Simulation summary

With HSE06, we obtain for N-doped puckered GeS monolayer, N on the S sublattice, free-standing (remark: a lower bound, as the guest's own compounds aren't counted; not checked against measurements) a ΔE_f, neutral charge state, Ge-rich, N supplied by N2 gas of 1.75 eV and a ΔE_f, neutral charge state, S-rich, N supplied by N2 gas of 2.19 eV.
With HSE06, we obtain for near-interfacial V_O defect containing 2 added H atoms, a-HfO2 on a-InGaZn4O7 (at a depth of 0.9 Å in amorphous InGaZn4O7 from interface 2) (remark: one site in one model) a net spin moment of the cell at charge +2 of 0.00 Bohr magnetons.